{"compound": "Ruddlesden–Popper (RP) compound Sr₄Hf₃O₁₀", "system": "(001) film, -2% epitaxial strain, P21/c structure", "method": "r2SCAN+rVV10", "remark": "not checked against measurements; the Ruddlesden-Popper cell can't hold tilts that may lower it", "strain energy E_strain relative to the zero-stress cell [meV per formula unit]": 119.6, "average in-plane stress (tensile positive) [GPa]": -3.4}